DFT results

Calculations on CaZrO3 (P3m1) (+2% biaxial strain in the (0001) plane) with GGA-PBE yield a total energy per atom referenced to zero strain of 8.956 meV/atom and a mean in-plane stress (negative in compression) of 5.455 GPa. Calculations on β-Sn (I41/amd) (+3% biaxial strain in the (001) plane) with GGA-PBE (remark: doubtful) yield a total energy per atom referenced to zero strain of 13.43 meV/atom. With rev-vdW-DF2, we obtain for Ti2SiTe6 (C2/m, #12) ((001) in-plane biaxial strain of -1%) (remark: doubtful) a total energy per atom referenced to zero strain of 1.848 meV/atom. Calculations on beta-quartz silica (+1% uniaxial deformation along [11-20]) with non-SCC DFTB (tight binding) yield a total energy per atom referenced to zero strain of 0.501 meV/atom and a uniaxial stress σ (positive in tension) of 1.246 GPa.